Computed values

At the HSE06 level, an In vacancy near the interface of Al2O3 on In-terminated InP(001) (3.5 Å into the InP from interface 1, the upper cation-terminated (001) face of InP against Al2O3, site bonded to 4 P) (remark: one site in one model; one charge is only metastable; the defect moves or rebonds away from this site; this method missed its lab check) shows a transition level above valence band of InP (+1/0) of 1.36 eV, a transition level below conduction band of InP (+1/0) of -0.03 eV, a transition level above valence band of amorphous Al2O3 (+1/0) of 3.10 eV, a transition level below conduction band of amorphous Al2O3 (+1/0) of 2.34 eV, a transition level above valence band of InP (0/-3) of 1.45 eV and a transition level below conduction band of InP (0/-3) of -0.12 eV.